Computed values

| Compound | Space group | Case | Functional | Ionization potential [eV] |
|---|---|---|---|---|
| SnPtSe4 | No. 15 | 2D form, 2-layer-thick film | PBE+D3(BJ) | 5.5 |